Computed values

HSE12s gives LaFeGe (I41md, #109) (remark: not the ground state) a net magnetic moment μ of 1.00 Bohr magnetons per atom.
DFT (PBEsol) gives Sc2ZrTiCu8 (I4/mmm, #139) a net magnetic moment μ of 0.06 Bohr magnetons per atom.
PET-OMat-S (machine-learned potential) predicts that CuAu2Zn (P4mm, #99) has a formation energy from the elements of -0.11 eV atom⁻¹.
DFT (r2SCAN) gives RuRh2 (Immm, #71) an electron-phonon coupling strength λ of 0.420 and a mean free path le of conduction electrons at 300 K of 7.957 nm.
DFT (PBEsol) predicts that Sr2TaNbF14 (Pm, #6) (-1.5% biaxial strain in the (001) plane) has an elastic strain energy of 1.765 meV/atom and a mean in-plane normal stress in the tension-positive convention of -1.411 GPa.
SOGGA gives InAl6Sb3As4 (C2/m, #12) a density of electronic states g(E) within roughly 0.4 eV on either side of the Fermi level of 0.357 states/eV per atom.
DFT (PBEsol) gives MgScCo3Ni (R3m, #160) a K0 of 147 GPa.
DFT-LDA gives HgZnSSe (P63mc) an elastic stiffness c33 of 115.1 GPa, an elastic stiffness c44 of 13.85 GPa, a ν (Hill average) of 0.389, a longitudinal wave velocity of the polycrystalline aggregate of 3.717 km s⁻¹, a S-wave velocity of the polycrystalline material of 1.588 km s⁻¹ and a Debye temperature from elastic constants of 186.6 K.